Calculated properties

| Compound | Space group | System | Theory | Result |
|---|---|---|---|---|
| Ca₃O₈Ta₂ | I4₁/a, No. 88 | interstitial hydrogen atom | the study of a defect (r2SCAN, against HSE06's band edges) | defect formation energy at mid-gap under the most favorable growth conditions 0.41 eV |
| CaPd4Si2 | P42/mnm | - | r2SCAN | elastic shear modulus 47 GPa; Young's modulus 128 GPa |
| (2 1 1)-oriented Cu3Au-type Ir₃Sc surface | - | - | r2SCAN | surface formation energy 2.52 J/m² |
| In₂SbTe | I4₁/amd, No. 141 | - | r2SCAN+rVV10 | incompressibility 55 GPa |